a bilayer of H-MoSeTe (Se-Mo-Te from the bottom) in AbA CbC stacking, sites lettered from the bottom, anions in capitals
functional: HSE06 on r²SCAN+rVV10 geometries
remark: not checked against measurements
calculated energy gap: 1.05 eV

a-InGaZnO (In:Ga:Zn = 1:4:1), Ga atom (bonded to 4 O; 3.56 Å from the defect) at an O vacancy holding one H (charge -1; as H on metal; the missing O was bonded to 3 Ga and 1 Zn; nearest metals Ga at 1.5 Å, Ga at 1.8 Å, Zn at 2.2 Å, Ga at 2.4 Å and Zn at 3.4 Å)
functional: r²SCAN
remark: not checked against measurements; a learned potential made the glass; it may ionize in a larger cell; metals trap two of the electrons, and in HSE06 such forms are almost never as stable as charge +1; without the cell's charged background, about 0.2 eV higher per unit of positive charge; with the core hole its sign may differ
initial-state Ga 1s core-level shift (CLS) from the mean Ga binding energy in the defect-free film: -0.55 eV
initial-state Ga 1s core-level binding energy shift relative to the same atom in the defect-free structure: -0.04 eV

amorphous Ga-Zn-O with Ga:Zn = 1:2, O atom (bonded to 4 Zn at 1.92 to 2.07 Å), sample 6, generated by quenching, no defect introduced
functional: HSE06 on r²SCAN geometries
remark: such values missed their lab check; a learned potential made the glass; the sign means little, as η is near 1
¹⁷O C_Q: -1.60 MHz

lateral Hf diffusion within the coincidence-lattice interface of Cu(111) on Ti-terminated TiN(111), 4:3 supercell match, relative rotation 30°, with the strain (-2.4% and -2.4%) applied to TiN
functional: r²SCAN
remark: this method missed its lab check; an idealized interface
activation enthalpy of diffusion in the [-101] direction, including any defect formation enthalpy: 1.18 eV
activation enthalpy of diffusion in the [1-21] direction, including any defect formation enthalpy: 1.18 eV

amorphous InGaZnO4 of low density (4.75 g/cm³), O atom (bonded to 2 In and 1 Ga; to 2 In, 1 Ga and 1 Zn without the defect; 3.17 Å from the defect) at an O vacancy with one H 4.1 Å away (charge +1; as H on metal; the missing O was bonded to 2 Ga and 1 Zn; the metals nearest to the vacant site are Zn at 2.0 Å, Ga at 2.5 Å, Ga at 3.3 Å, In at 3.6 Å and In at 3.7 Å)
functional: r²SCAN
remark: not checked against measurements; a learned potential made the glass; includes a lasting rearrangement of the glass; without the cell's charged background, about 0.2 eV higher per unit of positive charge; with the core hole its sign may differ
initial-state O 1s core-level shift (CLS) from the mean O binding energy in the defect-free film: 0.52 eV
initial-state O 1s core-level binding energy shift relative to the same atom in the defect-free structure: -0.33 eV

clean Ta(110) surface, surface Ta atom (bonded to 10 Ta, and to O of the adsorbate; 0.1 Å above the adsorbate-free surface's top heavy atom; one of 3 alike) beside reacted CO2 (split into CO (on Ta) and O (on Ta)), surface coverage 0.81 nm⁻²
functional: r²SCAN ΔSCF on r²SCAN+rVV10 geometries
remark: other products may be lower
Ta 4f7/2 core-level binding energy (CLBE, Fermi-level reference, aligned to one measured peak): 22.24 eV
Ta 4f7/2 CLS relative to the substrate component: 0.67 eV
initial-state contribution to the Ta 4f7/2 core-level shift relative to the substrate peak: 0.75 eV
core-hole screening contribution to the Ta 4f7/2 BE shift relative to the substrate signal: -0.08 eV

the gas-phase dissociative ionization e⁻ + SeMe(NHtBu) → SeMe⁺ + NHtBu + 2 e⁻
functional: ωB97M-V//ωB97X-D3(BJ)
remark: not checked against measurements
thermochemical threshold at 0 K: 11.10 eV

monoclinic ZrO2, complex formed by La incorporated on the Zr sublattice and H in an interstitial position, most favourable atomic arrangement for each defect charge
functional: DD-r²SCAN
remark: not checked against measurements
trace of the relaxation volume tensor for q = -2, E_F at the VBM: 16.4 Å3
V_rel (q = -2, E_F = CBM): 15.8 Å3
slope of defect formation energy vs. (001) biaxial tensile strain, charge state -2, Fermi level at VBM: -243 meV/%
strain coefficient of the formation energy for uniaxial stress along [100], tension positive, charge state q = -2, E_F = VBM: -127 meV/%

gas-phase proton-transfer reaction GeCl(OH)3 + H2O → Ge(OH)4 + HCl
functional: CCSD(T)//ωB97X-D3(BJ)
remark: the same calculation in ωB97M-V missed its lab check on activation energies; its basis overbinds saddles with such heavy atoms, so the barrier is probably too low
enthalpy of activation at 298 K (singlet pathway, from separated reactants): 46.1 kJ/mol

transfer of one hydrogen atom from CH3CH(CH3)OH* to the surface, leaving CH3C(CH3)OH*, on Ir(111) initially covered with 1.9 Cp rings/nm², slab cell with a surface area of 1.61 nm²
functional: harmonic transition-state theory on RPBE//rev-vdW-DF2
remark: the layer has a lower arrangement that the search missed; may be too fast, as any rise to the separated fragments isn't counted; the reactant is unbound in this method, so this means little
log10 of the forward rate constant in s⁻¹ at 200 °C: 3.4
log10 of the forward rate constant in s⁻¹ at 300 °C: 5.0
log10 of the forward rate constant in s⁻¹ at 400 °C: 6.2

amorphous In-Zn oxide (In:Zn = 5:1), O atom (bonded to 2 In and 2 Zn; 3.19 Å from the defect) at an O vacancy (charge 0; the missing O was bonded to 2 In and 1 Zn; nearest metals Zn at 1.7 Å, In at 2.1 Å, In at 2.5 Å, Zn at 2.7 Å and In at 3.0 Å)
functional: r²SCAN
remark: not checked against measurements; a learned potential made the glass; it may ionize in a larger cell; with the core hole its sign may differ
initial-state O 1s core-level shift (CLS) from the mean O binding energy in the defect-free film: 0.11 eV
initial-state O 1s core-level binding energy shift relative to the same atom in the defect-free structure: 0.37 eV

β-Si3N4(0001) with 6.0 OH and 6.0 NH per nm², reaction O-H* + InMe3 → O-InMe2* + CH4 (first ligand exchange), 1.50 nm² cell
functional: transition-state theory on r²SCAN+rVV10
remark: this method missed its lab check on barriers
log10(k_f/s⁻¹) at 300 °C starting from the adsorbed pre-reaction complex: 9.0
log10(k_f/s⁻¹) at 400 °C starting from the adsorbed pre-reaction complex: 9.7